We ran r²SCAN on V3Cr13 [Amm2] and found that its magnetisation is 0.063 T and its spin polarisation at Fermi level is -20 %. We ran r²SCAN on Ni2PdPtTe6 [R3] and found that its magnetisation is 0.001 T and its spin polarisation at Fermi level is -1 %.